DFT results

r2SCAN+D4 predicts that Al substituting for B in CuHg2BSe4 in I-4 (1 in 5) has a substitution energy E$_{sub}$ of -2.14 eV. r2SCAN gives V$_{S}^{×}$ (next to 2 Cd and 4 Sn) in Cd$_4$SnS$_5$ in I4/mmm (50-atom cell) an average nearest-neighbor outward relaxation at the defect site of -0.084 Å and a greatest distance moved by any host atom of 0.234 Å.